DFT results

Crystal; Case; Method; Remark; log10 of the reactive sticking coefficient at 300 °C, neglecting site blocking by the layer
H transfer to the surface (Si3H8* → SiH3SiH2SiH2* + H*) on the Si-terminated NbSi2(10-12) slab with a preadsorbed I layer of 5.2 atoms nm⁻²; 1.53 nm² of surface per periodic cell; harmonic transition-state theory on RPBE//rev-vdW-DF2; "the surface itself rearranges; the layer rearranges into a higher form than its reference, and a lower one may exist; any barrier to entering the layer is left out; no saddle, as the path falls straight to the products"; -11.1
reaction RuCp2* → Ru(Cp)* + (Cp)* on Ru(10-15) precovered with 8.9 O per nm²; 1.69 nm² of surface per periodic cell; harmonic transition-state theory on rev-vdW-DF2; "this method missed its lab check on clean surfaces' barriers; the layer has a lower arrangement that the search missed; the layer rearranges into a higher form than its reference, and a lower one may exist; the search may have missed a lower arrangement of the layer; may be too fast, as any rise to the separated fragments isn't counted"; 0.0